First-principles data

| compound | system | theory | remark | boron-11 hyperfine tensor eigenvalue closest to zero [MHz] | boron-11 HFC principal value (second largest in magnitude) [MHz] | ¹¹B hyperfine tensor eigenvalue of largest magnitude [MHz] | core spin-polarisation contribution to the ¹¹B Fermi contact term [MHz] |
|---|---|---|---|---|---|---|---|
| w-AlN | (B_Al + V_N) complex, charge +2, spin 1/2, about Cs symmetry, nucleus: B with 3 N at 1.52 to 1.53 Å, part of the defect, 3.68 Å from the atom with the most spin | HSE06 | in a test radical the isotropic part was over 25% off the all-electron value | 1.20 | -1.23 | -1.30 | -0.01 |